{"formula": "Rb4SSe", "sg": "No. 123", "case": "(001)-plane biaxial strain: -0.5%", "xc": "r2SCAN", "remark": "without LO-TO splitting", "highest zone-center phonon [cm-1]": 161}
{"formula": "Ge3Sn", "sg": "No. 164", "xc": "r2SCAN", "remark": "without LO-TO splitting", "highest zone-center phonon [cm-1]": 278}
{"formula": "BaSr7Ge16", "sg": "No. 6", "xc": "PET-OMat-S (machine-learned potential)", "remark": "without LO-TO splitting", "highest zone-center phonon [cm-1]": 270}
{"formula": "Nb4W", "sg": "No. 87", "case": "(001)-plane biaxial strain: +1.5%", "xc": "MACE-MPA-0 (machine-learned potential)", "remark": "without LO-TO splitting", "highest zone-center phonon [cm-1]": 217}
{"formula": "ScZrTaO6", "sg": "No. 102", "case": "(001)-plane biaxial strain: +2.4%", "xc": "MACE-MPA-0+D3(BJ) (machine-learned potential)", "remark": "without LO-TO splitting", "highest zone-center phonon [cm-1]": 772}
{"formula": "NaAlAsH", "sg": "No. 186", "case": "under 6 GPa", "xc": "HSE06", "remark": "without LO-TO splitting", "highest zone-center phonon [cm-1]": 1769}
{"formula": "In3Ga2As4Sb", "sg": "No. 160", "case": "under 1.5 GPa", "xc": "r2SCAN", "remark": "without LO-TO splitting", "highest zone-center phonon [cm-1]": 257}
{"formula": "Hf2Pt2Se7Te", "sg": "No. 156", "case": "under 2 GPa", "xc": "rVV10", "remark": "without LO-TO splitting", "highest zone-center phonon [cm-1]": 215}